Computed values

The O knock-on in hafnium oxide (monoclinic (baddeleyite), β = 99° with a < b < c, 3-coordinated by Hf, N = 192, T = 0 K, recoil direction d = [1 -0.98 0.34], 17° from the direction to a bonded neighbour, 0.6 Å miss distance from the Hf atom 2.0 Å ahead) was studied in r2SCAN molecular dynamics, where its maximum kinetic energy of any atom other than the PKA at a recoil energy of 35.7 eV equals 6.3 eV.